{"formula": "HfO2", "sg": "Pca21", "case": "Ti on Hf's site, charge -2, spin 1, about C1 symmetry, nucleus: Hf with 7 O at 2.06 to 2.22 Å, 3.45 Å from the atom with the most spin", "xc": "HSE06", "remark": "the electron may be partly the host's own", "∫(ρ↑ − ρ↓) dV over the atom's Voronoi cell [electrons]": 0.007, "d-orbital spin population in the atom's PAW sphere [electrons]": 0.006}
{"formula": "zircon-type HfSiO4", "case": "oxygen vacancy paired with a silicon antisite on the hafnium site, charge +1, spin 1/2, about Cs symmetry, nucleus: O with 1 Si at 1.63 Å and 2 Hf at 2.09 to 2.31 Å, 3.27 Å from the atom with the most spin, mean of 2 alike", "xc": "r2SCAN on HSE06 geometries", "remark": "this charge is never the stable one", "∫(ρ↑ − ρ↓) dV over the atom's Voronoi cell [electrons]": 0.019}